Simulation summary

aminated m-HfO2(001) (3.8 μ-NH2 and 3.8 μ-OH per nm²), reaction O-H* + HfCl4 → O-HfCl3* + HCl at a full inhibitor layer of aniline (bound by aniline + NH2* → C6H6N* + NH3; 3.8 per nm²), less one molecule per cell,, surface cell area 1.06 nm² | optB88-vdW//r2SCAN+rVV10 (remark: not checked against measurements; from a constrained structure, not a true saddle; the products lie above the transition state; the slab has a lower form) | TS energy relative to separated reactants: -0.90 eV | ΔE‡ shift of the TS level by the inhibitor (inhibited − uninhibited, best site on each): 0.14 eV
clean TiN(100) surface, reaction [C7H8N]* + Ru(EtCp)2 → EtCp* + [C7H8N]Ru(EtCp) (Ru(EtCp)2 = bis(ethylcyclopentadienyl)ruthenium) at a full inhibitor layer of p-toluidine (bound by toluidine → C7H8N* + ½ H2; 5.6 per nm²), less one molecule per cell,, surface cell area 1.78 nm² | optB88-vdW//r2SCAN+rVV10 (remark: not checked against measurements; a surface atom is drawn up, over an unknown barrier; an inhibitor lifts off the surface, over an unknown barrier; from a constrained structure, not a true saddle; its electronic state is in doubt) | TS energy relative to separated reactants: 6.13 eV | reaction barrier from the adsorbed state: 7.08 eV
bare Ru(0001), reaction HfCl4 → HfCl3* + Cl* at a full inhibitor layer of 1,3-diisopropylimidazol-2-ylidene (bound by IiPr → C9H15N2* + ½ H2; 1.9 per nm²), 1.57 nm² cell | optB88-vdW//r2SCAN+rVV10 (remark: not checked against measurements; an unconfirmed saddle; the inhibitors move aside, over an unknown barrier) | TS energy relative to separated reactants: 0.97 eV | reaction barrier from the adsorbed state: 1.57 eV | ΔE‡ shift of the TS level by the inhibitor (inhibited − uninhibited, best site on each): 3.21 eV
amorphous SiO2 with 4.1 OH per nm², reaction O-[C3H9Si]* + Cu(dmap)2 → O-Cu(dmap)* + [C3H9Si]dmap (Cu(dmap)2 = bis(1-dimethylamino-2-propoxo)copper) at a full inhibitor layer of (dimethylamino)trimethylsilane (bound by SiMe3(NMe2) + H* → SiC3H9* + C2H7N; 2.8 per nm²), 1.45 nm² cell | HSE06-D3(BJ)//r2SCAN+rVV10 (remark: not checked against measurements; an unconfirmed saddle; one patch of a glass that a learned potential made; the slab has a lower form) | TS energy relative to separated reactants: 1.75 eV
hydroxylated (0001) surface of wurtzite ZnO with 5.6 bridging OH groups per nm², reaction HfCl4 → HfCl3* + Cl* at a full inhibitor layer of (dimethylamino)trimethylsilane (bound by SiMe3(NMe2) + H* → SiC3H9* + C2H7N; 2.8 per nm²), less one molecule per cell,, surface cell area 1.44 nm² | r2SCAN+rVV10 (remark: not checked against measurements; the polar slab has an unscreened field) | TS energy relative to separated reactants: -3.08 eV | reaction barrier from the adsorbed state: 0.50 eV | reaction energy from the separated reactants to the adsorbed products: -3.19 eV
bare tungsten(110), reaction SiH(NMe2)3 → SiH(NMe2)2* + NMe2* (SiH(NMe2)3 = tris(dimethylamino)silane) at a full inhibitor layer of butanethiol (bound by BuSH → C4H9S* + ½ H2; 6.1 per nm²), surface cell area 1.48 nm² | optB88-vdW//r2SCAN+rVV10 (remark: not checked against measurements; from a constrained structure, not a true saddle) | TS energy relative to separated reactants: 9.24 eV | reaction barrier from the adsorbed state: 9.88 eV | ΔE‡ shift of the TS level by the inhibitor (inhibited − uninhibited, best site on each): 10.86 eV
bare copper(111), reaction Ru(tmm)(CO)3 → Ru(CO)3* + tmm* (Ru(tmm)(CO)3 = tricarbonyl(trimethylenemethane)ruthenium) at a full inhibitor layer of 1,3-diisopropylimidazol-2-ylidene (bound by IiPr → IiPr*; 1.3 per nm²), surface cell area 1.48 nm² | r2SCAN+rVV10 (remark: not checked against measurements; from a constrained structure, not a true saddle; the top may be a constrained point on the way into the layer) | TS energy relative to separated reactants: 0.64 eV | ΔE‡ shift of the TS level by the inhibitor (inhibited − uninhibited, best site on each): 1.18 eV
a-Al2O3 with an OH site density of 7.2 sites/nm², reaction O-H* + MoCl5 → O-MoCl4* + HCl at a full inhibitor layer of 1,2-ethanedithiol (bound by ethanedithiol + OH* → C2H5S2* + H2O; 2.7 per nm²), surface cell area 1.11 nm² | optB88-vdW//r2SCAN+rVV10 (remark: not checked against measurements; an unconfirmed saddle; one patch of a glass that a learned potential made; the slab has a lower form) | TS energy relative to separated reactants: 0.28 eV | reaction barrier from the adsorbed state: 1.74 eV | ΔE‡ shift of the TS level by the inhibitor (inhibited − uninhibited, best site on each): 1.51 eV
a-WO3 with 4.1 OH/nm² (W native oxide model), reaction O-[C5H13O2Si]* + MoO2Cl2 → O-MoO2Cl* + [C5H13O2Si]Cl at a full inhibitor layer of trimethoxy(propyl)silane (bound by Si(nPr)(OMe)3 + H* → SiC5H13O2* + CH4O; 2.0 per nm²), surface cell area 1.46 nm² | optB88-vdW//r2SCAN+rVV10 (remark: not checked against measurements; an unconfirmed saddle; one patch of a glass that a learned potential made) | TS energy relative to separated reactants: 0.96 eV | reaction barrier from the adsorbed state: 1.71 eV